## rock salt ZnO with Be on 8.33% of the cation sites, stress-free, one quasi-random Zn44Be4O48 cell
r2SCAN+rVV10 results
volume per cation site: 19.13 Å³

## Lu,Ta co-doped antipolar orthorhombic Pbca Hf0.5Zr0.5O2 with 12.5% Lu and 12.5% Ta on the cation sites, σ = 0, single SQS configuration, Hf12Zr12Lu4Ta4O64
r2SCAN+rVV10 results
volume per cation site: 33.27 Å³